* PtAu (R-3m): r2SCAN a-axis length 2.831 angstrom, lattice parameter c 14.12 angstrom, mass per unit volume 19.92 g cm⁻³, mean nearest-neighbor separation 2.831 angstrom, shortest Au nearest-neighbor distance 2.831 angstrom
* CoFeB (Fmmm): PBEsol a-axis length 4.127 angstrom, b lattice parameter 6.940 angstrom, lattice parameter c 7.136 angstrom, mass per unit volume 8.163 g cm⁻³, mean nearest-neighbor separation 2.105 angstrom, shortest Co–neighbor distance in the first coordination shell 2.109 angstrom
* L11 PtCo, NSP calculation: PBEsol a-axis length 2.658 angstrom, lattice parameter c 12.46 angstrom, mass per unit volume 16.59 g cm⁻³, mean nearest-neighbor separation 2.583 angstrom; vs expt.: PtCo (P4/mmm): density = 15.5 g/cm³ (permanent magnet grade)
* Ga3In2As5 (C2): PBE a-axis length 13.20 angstrom, b lattice parameter 5.925 angstrom, lattice parameter c 9.337 angstrom, mass per unit volume 5.209 g cm⁻³, mean nearest-neighbor separation 2.529 angstrom, conventional unit cell angle β 134.8 deg